Within rVV10, a neutral missing Se atom (site 2 of 7) in Hf3TiSSe7 in P3m1, No. 156 (36-atom simulation cell, with respect to the elemental phases) is found to have a formation energy of 3.4 eV.
HfCu2Si2 in I4/mmm, No. 139 was studied in r²SCAN+SOC, where its formation energy equals -0.4 eV/atom.
Sn incorporated on the In sublattice in Bi3InSe6 in Cmc2_1, No. 36 (substituted fraction x = 1/4) was studied in MACE-MPA-0+D3(BJ) (machine-learned potential), where its substitution energy equals 0.4 eV.
Within WC, As incorporated on the B sublattice in BN (boron nitride) in F-43m, No. 216 (substituted fraction x = 1/27) (remark: doubtful: it includes the strain energy of another functional's geometry) is found to have a substitution energy of 12.9 eV.